Task: estimate the DFT-r2SCAN result for Y3Pd (Pnma, orthorhombic).
Answer: pressure coefficient dω/dp of the highest optical phonon 4.6 cm-1/GPa, mode Grüneisen parameter γ of the highest optical phonon 1.50, lowest mode gamma of vibrations at 50 cm-1 or higher 0.0 and bulk modulus 53 GPa